First-principles data

Crystal & Space group & Case & Theory & Remark & Result \\
\hline
dissociation of adsorbed N₂H₄ into 2 adsorbed NH₂ on Rh(211) with 2.8 preadsorbed CH₂CHCH₂ per nm² & - & 1.07 nm² surface supercell & RPBE//rev-vdW-DF2 & not checked against measurements & ΔE of reaction with adsorbates at infinite separation -1.37 eV \\
wurtzite GaN & P6₃mc, #186 & (Si_Ga + Mn_Ga) complex, charge 0, spin 5/2, about Cs symmetry, nucleus: Ga with 4 N at 1.91 to 1.96 Å, 3.18 Å from the atom with the most spin & DD-PBE0 on HSE06 geometries & the isotropic part lacks core polarization & isotropic hf interaction constant a of ⁶⁹Ga 8.88 MHz; b(⁶⁹Ga) (axial hf term, A∥ = a + 2b) 0.64 MHz \\
BAs (F-43m) with Se on 6.25% of the As sites (2.3×10²¹ cm⁻³) & - & periodic array of neutral dopants, at the undoped r2SCAN lattice, no spin-orbit coupling & LAK on r2SCAN geometries & the same calculation in HSE06 missed its lab check & EF − EV 2.100 eV; electron optical mass 0.433 m₀; ωp (unscreened) 2.70 eV \\
a (110) superlattice of perovskite CaTiO3 and CaHfO3 & - & 1 and 1 cation planes in turn, stress-free, space group P21/c, pseudocubic axes a ≤ b & PBEsol on r2SCAN+rVV10 geometries & this method missed its lab check & optical dielectric constant ε_opt (E ∥ a) 5.11; ε∞ along b 5.05; ε∞ along c 4.80 \\
rutile TiO2 & P42/mnm & F on O's site next to Mg on Ti's site, charge 0, spin 1/2, about C1 symmetry, nucleus: Mg with 1 F at 2.01 Å and 5 O at 2.02 to 2.06 Å, part of the defect, 2.06 Å from the atom with the most spin & hybrid DFT (HSE06) & this charge is never the stable one; the isotropic part lacks core polarization & magnesium-25 hyperfine interaction along the principal axis of weakest coupling 1.98 MHz; ²⁵Mg A-tensor eigenvalue ranked second by absolute value 2.77 MHz; magnesium-25 hyperfine interaction along the principal axis of strongest coupling 2.84 MHz \\
rutile GeO₂ & P4₂/mnm, #136 & Ni_Ge defect, charge -1, spin 1/2, about D2h symmetry, nucleus: Ge with 6 O at 1.85 to 1.92 Å, 2.84 Å from the atom with the most spin, mean of 2 alike & r2SCAN on HSE06 geometries & - & germanium-73 quadrupole coupling constant (QCC) -19.8 MHz; spin-up minus spin-down electron count in the atom's Voronoi cell 0.000 electrons \\
amorphous phase of In-Ga-Zn-O with 4:2:3 cation stoichiometry & - & nearest metal to an H on metal at interstitial H (charge -1) & HSE06 ΔSCF on r2SCAN geometries & not checked against measurements; a learned potential made the glass; without the cell's charged background, about 0.2 eV higher per unit of positive charge; some sites include a lasting rearrangement of the glass; most sites probably have a lower form & minimum Zn 2p core-level binding-energy shift over 8 Zn sites (relative to the Zn mean in the defect-free film) -0.41 eV; highest zinc 2p binding-energy shift among the 8 sites occupied by zinc, with that element's mean in the defect-free film taken as zero 0.18 eV; mean Zn 2p binding-energy shift of the 5 sites coordinated by 3 O and 1 H, referenced to the mean for Zn in the defect-free film 0.07 eV \\
interstitial H near the interface of HfO2 on GaN(0001) & - & 0.1 Å into the GaN from interface 2, the N face, (000-1), of GaN against HfO2, bonded to 1 N at charge +1, bonded to 2 Hf at charge -1 & TASK & one site in one model; shallow levels aren't counted & equilibrium trap charge state with the Fermi level at Ev of GaN 1 e; charge state with the lowest formation energy for EF at the CBM of GaN -1 e \\
interstitial H near the interface of SiO2 on relaxed Si0.75Ge0.25(001) & - & 0.2 Å into the Si0.75Ge0.25 from interface 1, bonded to 2 Si at charge +1, bonded to 1 Si at charge -1, Fermi level at the VBM of Si0.75Ge0.25, against H2 molecules & HISS & one site in one model; not checked against measurements & defect formation energy in charge state +1 0.38 eV; defect formation energy in charge state 0 1.47 eV \\
polar orthorhombic (Pca21) HfO2 with Y on 3.12% of the cation sites and P on 3.12% of the cation sites & - & stress-free, one quasi-random Hf30YPO64 cell & hybrid DFT (HSE06) & not checked against measurements & bulk modulus K (VRH) 198 GPa; isotropic aggregate shear modulus, (GV + GR)/2 102 GPa \\
hafnium oxide (HfO₂) & Pca2₁, #29 & C_Hf defect & DFT (r2SCAN) & this charge state isn't settled & closest carbon–oxygen distance, charge state +4 1.25 Å; C dopant offset from the lattice site at q = +4 1.15 Å \\
amorphous In-Ga-O with In:Ga = 3:1 & - & O atom (bonded to 4 In at 2.10 to 2.33 Å), undefected host, quenched structure no. 6 & HSE06 on r2SCAN geometries & such values missed their lab check; a learned potential made the glass & ¹⁷O quadrupolar coupling constant C_Q 1.64 MHz \\
amorphous Ga2O3 & - & O atom (bonded to 3 Ga; 3.82 Å from the defect) at an O vacancy (charge +2; the missing O was bonded to 3 Ga; nearest metals Ga at 2.4 Å, Ga at 2.7 Å, Ga at 2.8 Å, Ga at 3.0 Å and Ga at 3.0 Å) & DFT (r2SCAN) & not checked against measurements; a learned potential made the glass; without the cell's charged background, about 0.2 eV higher per unit of positive charge; with the core hole its sign may differ & initial-state O 1s core-level shift (CLS) from the mean O binding energy in the defect-free film 0.89 eV; initial-state contribution to the O 1s binding energy shift, referenced to the same atom with no defect present 0.13 eV \\
initially bare rutile SnO2(110), after adsorbing 4.7 HBr per nm² & - & removal of one surface atom as SnBr4(g), 1.29 nm² cell & HSE06//r2SCAN+rVV10 & not checked against measurements; an upper bound; its electronic state is in doubt; sensitive to the slab's thickness & E_rem, lowest value among the sites found, any ligands sourced from the surface 3.59 eV \\
gas-phase silylation Sc(Me-amd)Cp2 + SiH4 → Sc(Me-amd)(SiH3)Cp + CpH & - & Me-amd: N,N'-dimethylacetamidinate & transition-state theory with Eckart tunneling on PBE0-D3(BJ)//ωB97X-D3(BJ) & not checked against measurements & log₁₀[k∞(100 °C)/(cm³ molec⁻¹ s⁻¹)] -36.9; log₁₀[k∞(200 °C)/(cm³ molec⁻¹ s⁻¹)] -32.0; log₁₀[k∞(300 °C)/(cm³ molec⁻¹ s⁻¹)] -28.8; log₁₀[k∞(400 °C)/(cm³ molec⁻¹ s⁻¹)] -26.5 \\
amorphous TiSi2O6 & - & one Kr atom, at one cell's bottleneck, in a ring of 2 Ti, 4 Si and 6 O atoms, centred 1.86 Å from the nearest atom of the undisturbed glass, closest contact Kr to O 2.73 Å & transition-state theory on r2SCAN+rVV10 & not checked against measurements; a learned potential made the glass; uncertain by an order of magnitude or more; a real film may be far more permeable & log₁₀ gas permeability in mol·m/(m²·s·Pa), that cell, dilute limit, 25 °C -48.3; log₁₀ gas permeability in mol·m/(m²·s·Pa), that cell, dilute limit, 200 °C -35.8; log₁₀ gas permeability in mol·m/(m²·s·Pa), that cell, dilute limit, 400 °C -29.5; log₁₀ gas permeability in mol·m/(m²·s·Pa), that cell, dilute limit, 900 °C -23.1 \\
an O vacancy near the interface of SiO2 on Si0.5Ge0.5(001) strained to Si & - & 5.7 Å into the amorphous SiO2 from interface 1, total charge 0, reaction: Si-Si + H2 → Si-H + H-Si & r2SCAN + transition-state theory with a kT/h prefactor & one path at one site in one model; the reactants have a lower arrangement; not checked against measurements & log10(kf/s⁻¹) with zero-point energy correction at 125 °C -7.8; log10(kf/s⁻¹) with zero-point energy correction at 400 °C 0.9 \\
CH₃C(CH)N adsorbed on the NiSi (010) facet terminated by nickel and silicon (b axis shortest, c axis longest) & - & - & rev-vdW-DF2 & - & nearest-neighbour C_ads–Si_surf distance 1.89 Å; nearest-neighbour C_ads–Ni_surf distance 2.17 Å; nearest-neighbour N_ads–Si_surf distance 1.79 Å; d(C–H) in the adsorbate 1.10 Å; maximum C–C bond distance in the adsorbate 1.51 Å; d(C–N) in the adsorbate 1.39 Å \\
Si-I & - & (Te_Si + Au_Si) complex, charge 0, spin 1/2, about Cs symmetry, nucleus: Si with 4 Si at 2.36 to 2.37 Å, 3.81 Å from the atom with the most spin, mean of 2 alike & r2SCAN on HSE06 geometries & - & spin-up minus spin-down electron count in the atom's Voronoi cell 0.039 electrons \\
oxygen vacancy near the interface of a HfO₂/SiO₂ bilayer on (001)-oriented Si₀.₅Ge₀.₅ strained to the lattice parameter of Si & - & 0.3 Å into the Si0.5Ge0.5 from interface 1, the upper (001) face of Si0.5Ge0.5 against SiO2, total charge +1, reaction: Si-H-Si → Si-Si + H on a nearby anion & hybrid DFT (HSE06) & one path at one site in one model; the products have a lower arrangement; not checked against measurements & reverse activation energy 1.43 eV; reaction energy, ΔE 0.73 eV \\
Si-site Zn near the a-SiO₂/a-InGaZnO₄ interface & - & 1.0 Å deep in the a-SiO₂ layer measured from interface 1, bonded to 4 O & hybrid DFT (HSE06) & one site in one model; includes a wider rearrangement of the stack; involves a charge at which the stack's own anions bond to each other; not converged with the cell's size; this method missed its lab check & effective correlation energy U_eff at charge state +1 1.90 eV; effective correlation energy U_eff at charge state 0 -2.36 eV \\
ordered Hf₀.₅Zr₀.₅O₂ & Pc, #7 & W_Hf defect, polar orthorhombic phase, Hf and Zr in alternate (001) planes, charge 0, spin 1, about C1 symmetry, nucleus: W with 7 O at 2.03 to 2.26 Å, part of the defect and with the most spin & hybrid DFT (HSE06) & transition-metal guests' couplings missed their lab check; much of the isotropic part may be the PAW potential's error; the PAW potential made test molecules' isotropic parts too large; the orbital term is left out, and may be large; the isotropic part lacks core polarization; in a test radical the isotropic part was over 25% off the all-electron value & isotropic hyperfine parameter a for ¹⁸³W -182 MHz \\
diamond (C) & - & (Mg_C + Al_C) complex, lowest-energy configuration for each charge state & DFT (r2SCAN) & - & algebraically smallest eigenvalue of Pij, the elastic dipole tensor, in the -1 charge state with EF at the valence-band edge (positive if the crystal expands) 16.1 eV; middle eigenvalue of the elastic dipole tensor, charge state -1, EF at the valence band maximum (positive for lattice expansion) 63.2 eV; P_max(q = -1, EF = E_VBM), largest eigenvalue of the elastic dipole tensor (positive = expansion) 63.2 eV \\
amorphous In-Zn-O with In:Zn = 1:3 & - & Zn atom (bonded to 3 O and 1 H; to 3 O without the defect; 1.66 Å from the defect) at interstitial H (charge -1; as H on metal; nearest metals Zn at 1.6 Å, Zn at 1.7 Å, Zn at 2.0 Å, Zn at 2.6 Å and Zn at 3.4 Å) & DFT (r2SCAN) & not checked against measurements; a learned potential made the glass; usually not the lowest form at this charge; without the cell's charged background, about 0.2 eV higher per unit of positive charge; with the core hole its sign may differ & initial-state Zn 1s core-level shift (CLS) from the mean Zn binding energy in the defect-free film -0.14 eV; initial-state contribution to the Zn 1s binding energy shift, referenced to the same atom with no defect present -0.41 eV \\
product adduct of the vapor-phase abstraction step Al(CH₃)₂Cl + NH₂ → Al(CH₂)(CH₃)Cl + NH₃ & - & multiplicity = 2 & ωB97X-D3(BJ) & - & C–H separation for the bond that undergoes scission in the reaction 3.38 Å; Mayer bond order (MBO) of the C–H bond cleaved during the reaction 0.00; separation of the nitrogen and hydrogen atoms between which the reaction forms a bond 1.02 Å; Mayer bond order of the N–H bond formed in the reaction 0.96 \\
amorphous phase of In-Ga-Zn-O with 2:1:1 cation stoichiometry & - & O atom (bonded to 2 In, 1 Ga and 1 Zn at 1.98 to 2.11 Å), undefected host, quenched structure no. 8 & HSE06 on r2SCAN geometries & such values missed their lab check; a learned potential made the glass & ¹⁷O quadrupolar coupling constant C_Q 1.96 MHz \\
H_i defect in amorphous In-W oxide, cation ratio In:W = 14:1 & - & structure 2, 156 atoms per cell & HISS & a learned potential made the glass; not checked against measurements & (+1/-1) transition level below the conduction band minimum (most stable site for each charge state, hydride only for charge -1) -0.49 eV; +1/-1 transition level depth below the conduction band edge, from the global-minimum site of each charge state -0.36 eV \\
clean InAs(111)B-2×2 & - & reaction GaCl3(g) → GaCl2* + Cl* (dissociative adsorption) at two atoms of one trimer (bare As and bare As), 1.92 nm² cell & transition-state theory on RPBE//r2SCAN+rVV10 & r2SCAN+rVV10 missed its lab check on barriers & log10 of the gas-surface reaction rate in s⁻¹ per free site at a reactant gas pressure of 1 Torr and 400 °C -7.6; log10 of the gas-surface reaction rate in s⁻¹ per free site at a reactant gas pressure of 1 Torr and 550 °C -5.8; log10 of the gas-surface reaction rate in s⁻¹ per free site at a reactant gas pressure of 1 Torr and 700 °C -4.5 \\
2H-WSe₂ (space group P63/mmc) with Sb replacing 1% of the Se atoms (3.2×10²⁰ cm⁻³) & - & non-SOC calculation, bulk layered phase, ordered array of charge-neutral dopants, undoped lattice constants from r2SCAN+rVV10 & r2SCAN on r2SCAN+rVV10 geometries & not checked against measurements & change in VBM energy due to doping, with the host atom cores as reference 0.035 eV; spectral weight PKm(k) of the valence band edge state 97 %; Sb contribution to the valence band maximum 1.8 %; CBM energy of the doped crystal relative to the pristine CBM, after alignment at the host cores 0.010 eV; unfolded spectral weight of the conduction band minimum 99 %; proportion of the CBM wavefunction residing on Sb 0.3 % \\
monoclinic ZrO2 & P21/c & Al on Zr's site next to Ge on Zr's site, in its lowest form at each charge & hybrid DFT (HSE06) & not checked against measurements & E_f(strained) − E_f(unstrained) for q = -1 at EF = E_VBM, hydrostatic ΔV/V0 = -1.5% -99 meV; E_f(strained) − E_f(unstrained) for q = -1 at EF = E_VBM, hydrostatic ΔV/V0 = +1.5% 114 meV; change in defect formation energy at -2% biaxial strain in the (001) plane for charge state -1, with the Fermi level at the VBM -633 meV; change in defect formation energy at +2% biaxial strain in the (001) plane for charge state -1, with the Fermi level at the VBM 410 meV; change in defect formation energy at -1% strain under uniaxial stress along [100], charge state -1, Fermi level at the VBM -22 meV; change in defect formation energy at +1% strain under uniaxial stress along [100], charge state -1, Fermi level at the VBM 29 meV \\
Si(NH₂)₃-OSiH₃ + H₂F₃⁻ reaction in water (Si–O cleavage, silicon oxynitride cluster model) & - & 3 additional explicit water molecules, 1 M etchant, associative mechanism & LC-ωPBE-D3(BJ)/SMD//B3LYP-D4 & this method missed its lab check & ΔG(separated reactants → adduct IM3) at 25 °C -52.3 kJ mol⁻¹; ΔG(separated reactants → TS4) at 25 °C (H transfer with Si–O bond breaking) -2.0 kJ mol⁻¹; free energy of the product complex with respect to the isolated reactants at 25 °C -45.9 kJ mol⁻¹ \\
ordered PbZr₀.₅Ti₀.₅O₃ & R3m, #160 & Ce_Zr defect & DFT (r2SCAN) & this charge state isn't settled & closest cerium–oxygen distance, charge state +4 2.09 Å; Ce dopant offset from the lattice site at q = +4 0.16 Å; closest cerium–oxygen distance, charge state 0 2.14 Å; Ce dopant offset from the lattice site at q = 0 0.15 Å; closest cerium–oxygen distance, charge state -1 2.22 Å; Ce dopant offset from the lattice site at q = -1 0.02 Å \\